Simulation summary

Within r2SCAN meta-GGA, Bi2MgHfO6 (R3) is found to have a highest thickness-shear piezoelectric coupling K² of 62.3 %, a maximum e31,f of a clamped film of 6.49 C m⁻² and a highest piezoelectric harvester figure of merit of 60.4 GPa.